Simulation summary

vdW-DF3-opt1 predicts that a (11-20) slab of Ba1 Be1 H1 P1 (space group P3m1) (t_film = 6.0 Å) has a computed E_g of 1.11 eV. HSE12s predicts that a (100) slab of As3 Ta1 W1 (space group C2/m) (t_film = 5.5 Å) has a computed E_g of 0.00 eV.